VOF3 (space group P21/c, monoclinic) | r2SCAN+rVV10 shifted to the HSE06 gap | onset of direct absorption at 1 per μm 5.42 eV | calculated onset above band gap 0.07 eV | onset of direct absorption at 10 per μm 5.67 eV | direct absorption at 589 nm 0.00 per μm | efficiency of an ideal solar cell 0.5 μm thick by direct absorption 0.0 %
Li2MnSiS4 (space group I-4) | r2SCAN shifted to the HSE06 gap | onset of direct absorption at 1 per μm 4.11 eV | calculated onset above band gap 0.26 eV | onset of direct absorption at 10 per μm 4.46 eV | direct absorption at 589 nm 0.00 per μm | efficiency of an ideal solar cell 0.5 μm thick by direct absorption 0.0 %
Ca3MgSi2O8 (space group C2/c, monoclinic) | r2SCAN shifted to the HSE06 gap | onset of direct absorption at 1 per μm 7.12 eV | calculated onset above band gap 0.35 eV | onset of direct absorption at 10 per μm 7.82 eV | direct absorption at 589 nm 0.00 per μm | efficiency of an ideal solar cell 0.5 μm thick by direct absorption 0.0 %
barium molybdenum oxide Ba3Mo2O9 (space group R-3c, rhombohedral) | r2SCAN shifted to the HSE06 gap | onset of direct absorption at 1 per μm 4.37 eV | calculated onset above band gap 0.15 eV | onset of direct absorption at 10 per μm 4.53 eV | direct absorption at 589 nm 0.00 per μm | efficiency of an ideal solar cell 0.5 μm thick by direct absorption 0.0 %
double perovskite Y2CoMnO6 | r2SCAN+U shifted to the HSE06 gap | onset of direct absorption at 1 per μm 3.04 eV | calculated onset above band gap 0.44 eV | onset of direct absorption at 10 per μm 3.08 eV | direct absorption at 589 nm 0.00 per μm | efficiency of an ideal solar cell 0.5 μm thick by direct absorption 3.4 %
francium lithium gallium fluoride Fr2LiGaF6 (space group P-3m1, trigonal) | r2SCAN shifted to the HSE06 gap | onset of direct absorption at 1 per μm 8.36 eV | calculated onset above band gap 0.15 eV | onset of direct absorption at 10 per μm 9.08 eV | direct absorption at 589 nm 0.00 per μm | efficiency of an ideal solar cell 0.5 μm thick by direct absorption 0.0 %
RbBeH3 (space group P21/c) | r2SCAN shifted to the HSE06 gap | onset of direct absorption at 1 per μm 5.83 eV | calculated onset above band gap 0.40 eV | onset of direct absorption at 10 per μm 6.43 eV | direct absorption at 589 nm 0.00 per μm | efficiency of an ideal solar cell 0.5 μm thick by direct absorption 0.0 %
NaZnInF4 (space group P21/m) | r2SCAN shifted to the HSE06 gap | onset of direct absorption at 1 per μm 4.59 eV | calculated onset above band gap 0.21 eV | onset of direct absorption at 10 per μm 4.93 eV | direct absorption at 589 nm 0.00 per μm | efficiency of an ideal solar cell 0.5 μm thick by direct absorption 0.0 %
LaPmO2Cl2 (space group P4mm, tetragonal) | r2SCAN shifted to the HSE06 gap (remark: 4f levels left out) | onset of direct absorption at 1 per μm 6.72 eV | calculated onset above band gap 0.87 eV | onset of direct absorption at 10 per μm 6.83 eV | direct absorption at 589 nm 0.00 per μm | efficiency of an ideal solar cell 0.5 μm thick by direct absorption 0.0 %
VSi2O6 (space group Pbca, orthorhombic) | r2SCAN+U shifted to the HSE06 gap | onset of direct absorption at 1 per μm 2.79 eV | calculated onset above band gap 0.01 eV | onset of direct absorption at 10 per μm 4.49 eV | direct absorption at 589 nm 0.00 per μm | efficiency of an ideal solar cell 0.5 μm thick by direct absorption 6.1 %
magnesium platinum oxide Mg2Pt3O8 (space group C2/m, monoclinic) | r2SCAN shifted to the HSE06 gap | onset of direct absorption at 1 per μm 3.24 eV | calculated onset above band gap 0.20 eV | onset of direct absorption at 10 per μm 3.66 eV | direct absorption at 589 nm 0.00 per μm | efficiency of an ideal solar cell 0.5 μm thick by direct absorption 2.4 %
Pb(HF2)F3 (space group C2/c) | r2SCAN+rVV10 shifted to the HSE06 gap | onset of direct absorption at 1 per μm 4.57 eV | calculated onset above band gap 0.24 eV | onset of direct absorption at 10 per μm 5.18 eV | direct absorption at 589 nm 0.00 per μm | efficiency of an ideal solar cell 0.5 μm thick by direct absorption 0.0 %
Al3O3N (space group Pnma, orthorhombic) | r2SCAN shifted to the HSE06 gap | onset of direct absorption at 1 per μm 6.26 eV | calculated onset above band gap 0.36 eV | onset of direct absorption at 10 per μm 7.43 eV | direct absorption at 589 nm 0.00 per μm | efficiency of an ideal solar cell 0.5 μm thick by direct absorption 0.0 %
C6H6CdINO3 (space group P-1, triclinic) | r2SCAN+rVV10 shifted to the HSE06 gap | onset of direct absorption at 1 per μm 4.41 eV | calculated onset above band gap 0.14 eV | onset of direct absorption at 10 per μm 4.80 eV | direct absorption at 589 nm 0.00 per μm | efficiency of an ideal solar cell 0.5 μm thick by direct absorption 0.0 %
CoGaTeO6 (space group P42nm, tetragonal) | r2SCAN+U shifted to the HSE06 gap | onset of direct absorption at 1 per μm 4.08 eV | calculated onset above band gap 0.80 eV | onset of direct absorption at 10 per μm 4.41 eV | direct absorption at 589 nm 0.00 per μm | efficiency of an ideal solar cell 0.5 μm thick by direct absorption 0.2 %
(NH4)2BeF4 (space group Pnma, orthorhombic) | r2SCAN+rVV10 shifted to the HSE06 gap | onset of direct absorption at 1 per μm 9.32 eV | calculated onset above band gap 0.25 eV | onset of direct absorption at 10 per μm 9.83 eV | direct absorption at 589 nm 0.00 per μm | efficiency of an ideal solar cell 0.5 μm thick by direct absorption 0.0 %
potassium sodium thallium chloride KNa2TlCl6 (space group R3, rhombohedral) | r2SCAN+rVV10 shifted to the HSE06 gap | onset of direct absorption at 1 per μm 3.79 eV | calculated onset above band gap 0.03 eV | onset of direct absorption at 10 per μm 3.96 eV | direct absorption at 589 nm 0.00 per μm | efficiency of an ideal solar cell 0.5 μm thick by direct absorption 0.3 %
barium gadolinium fluoride BaGdF5 (space group C2/c, monoclinic) | r2SCAN shifted to the HSE06 gap | onset of direct absorption at 1 per μm 9.37 eV | calculated onset above band gap 0.09 eV | onset of direct absorption at 10 per μm 9.59 eV | direct absorption at 589 nm 0.00 per μm | efficiency of an ideal solar cell 0.5 μm thick by direct absorption 0.0 %
NH4LiBeF4 (space group Pna21, orthorhombic) | r2SCAN shifted to the HSE06 gap | onset of direct absorption at 1 per μm 9.50 eV | calculated onset above band gap 0.40 eV | onset of direct absorption at 10 per μm 10.03 eV | direct absorption at 589 nm 0.00 per μm | efficiency of an ideal solar cell 0.5 μm thick by direct absorption 0.0 %
HgSO4·3H2O (space group Cc) | r2SCAN+rVV10 shifted to the HSE06 gap | onset of direct absorption at 1 per μm 5.07 eV | calculated onset above band gap 0.61 eV | onset of direct absorption at 10 per μm 5.73 eV | direct absorption at 589 nm 0.00 per μm | efficiency of an ideal solar cell 0.5 μm thick by direct absorption 0.0 %
TlAgICl (space group P3m1, trigonal) | r2SCAN+rVV10 shifted to the HSE06 gap | onset of direct absorption at 1 per μm 3.17 eV | calculated onset above band gap 0.02 eV | onset of direct absorption at 10 per μm 4.09 eV | direct absorption at 589 nm 0.00 per μm | efficiency of an ideal solar cell 0.5 μm thick by direct absorption 3.0 %
LaSbO3 (space group R3m) | r2SCAN shifted to the HSE06 gap | onset of direct absorption at 1 per μm 4.98 eV | calculated onset above band gap 0.21 eV | onset of direct absorption at 10 per μm 5.12 eV | direct absorption at 589 nm 0.00 per μm | efficiency of an ideal solar cell 0.5 μm thick by direct absorption 0.0 %
sodium holmium thulium sulfide Na2HoTmS4 (space group P2/m, monoclinic) | r2SCAN shifted to the HSE06 gap (remark: 4f levels left out) | onset of direct absorption at 1 per μm 4.09 eV | calculated onset above band gap 0.85 eV | onset of direct absorption at 10 per μm 4.16 eV | direct absorption at 589 nm 0.00 per μm | efficiency of an ideal solar cell 0.5 μm thick by direct absorption 0.0 %
Rb3YAc2S6 (space group C2/m) | r2SCAN+rVV10 shifted to the HSE06 gap | onset of direct absorption at 1 per μm 3.78 eV | calculated onset above band gap 0.19 eV | onset of direct absorption at 10 per μm 3.98 eV | direct absorption at 589 nm 0.00 per μm | efficiency of an ideal solar cell 0.5 μm thick by direct absorption 0.3 %
NaNbO3 (space group R3c) | r2SCAN shifted to the HSE06 gap | onset of direct absorption at 1 per μm 4.57 eV | calculated onset above band gap 0.27 eV | onset of direct absorption at 10 per μm 5.06 eV | direct absorption at 589 nm 0.00 per μm | efficiency of an ideal solar cell 0.5 μm thick by direct absorption 0.0 %
Cs2Co(CO3)2 (space group C2/m, monoclinic) | r2SCAN+U+rVV10 shifted to the HSE06 gap | onset of direct absorption at 1 per μm 4.93 eV | calculated onset above band gap 0.37 eV | onset of direct absorption at 10 per μm 5.01 eV | direct absorption at 589 nm 0.00 per μm | efficiency of an ideal solar cell 0.5 μm thick by direct absorption 0.0 %
juangodoyite Na2Cu(CO3)2 (space group P21/c) | r2SCAN shifted to the HSE06 gap | onset of direct absorption at 1 per μm 4.38 eV | calculated onset above band gap 0.65 eV | onset of direct absorption at 10 per μm 4.51 eV | direct absorption at 589 nm 0.00 per μm | efficiency of an ideal solar cell 0.5 μm thick by direct absorption 0.0 %
rubidium manganese hafnium fluoride RbMnHfF7 (space group Cmcm, orthorhombic) | r2SCAN+U shifted to the HSE06 gap | onset of direct absorption at 1 per μm 6.88 eV | calculated onset above band gap 0.52 eV | onset of direct absorption at 10 per μm 7.93 eV | direct absorption at 589 nm 0.00 per μm | efficiency of an ideal solar cell 0.5 μm thick by direct absorption 0.0 %
rubidium erbium actinium selenide Rb3ErAc2Se6 (space group C2/m, monoclinic) | r2SCAN+rVV10 shifted to the HSE06 gap (remark: 4f levels left out) | onset of direct absorption at 1 per μm 3.44 eV | calculated onset above band gap 0.32 eV | onset of direct absorption at 10 per μm 3.62 eV | direct absorption at 589 nm 0.00 per μm | efficiency of an ideal solar cell 0.5 μm thick by direct absorption 1.4 %
lead manganese vanadium chloride PbMnVCl6 (space group P-31c, trigonal) | r2SCAN+U+rVV10 shifted to the HSE06 gap | onset of direct absorption at 1 per μm 3.54 eV | calculated onset above band gap 0.12 eV | onset of direct absorption at 10 per μm 3.85 eV | direct absorption at 589 nm 0.00 per μm | efficiency of an ideal solar cell 0.5 μm thick by direct absorption 1.1 %
GaTa(PO4)2(SO4) (space group Cc) | r2SCAN shifted to the HSE06 gap | onset of direct absorption at 1 per μm 5.26 eV | calculated onset above band gap 0.08 eV | onset of direct absorption at 10 per μm 5.54 eV | direct absorption at 589 nm 0.00 per μm | efficiency of an ideal solar cell 0.5 μm thick by direct absorption 0.0 %
Na2HfTeO6 (space group R-3, rhombohedral) | r2SCAN shifted to the HSE06 gap | onset of direct absorption at 1 per μm 5.37 eV | calculated onset above band gap 0.51 eV | onset of direct absorption at 10 per μm 6.03 eV | direct absorption at 589 nm 0.00 per μm | efficiency of an ideal solar cell 0.5 μm thick by direct absorption 0.0 %